Computed values

Crystal & Symmetry & Functional & Result \\
\hline
URb2I4Cl2 & C2/m, #12 & r²SCAN+U & effective density of states in the valence band at 300 K 2.5e+19 cm⁻³; spacing between the uppermost valence band and the next one of like spin 0.27 eV; energy distance to the opposite-spin VBM 0.42 eV \\
Zr2Ir2SbAs & Pm & r2SCAN & electron density-of-states effective mass 0.22 mₑ; effective conduction band density of states (300 K) 2.6e+18 cm⁻³; energy distance from the lowest conduction band to the next 0.58 eV; hole effective mass mh* 0.57 mₑ; mh* (DOS) 1.8 mₑ; effective density of states in the valence band at 300 K 6e+19 cm⁻³ \\
LaRh2PdGa4 & R-3m & r2SCAN & plasma frequency ωp 4.57 eV; √⟨v_F²⟩ 5.68 ×10⁵ m/s; ρ0λ product 14.8 ×10⁻¹⁶ Ω m²; lowest Drude plasma frequency 2.74 eV; highest plasma frequency ωp in any direction 5.25 eV; product of resistivity and electron mean free path along the most favourable axis 11.9 ×10⁻¹⁶ Ω m² \\
Cu3Ti8S16 & C2/m & r2SCAN & closest Cu–S contact distance 2.40 Å; closest Ti–S contact distance 2.41 Å \\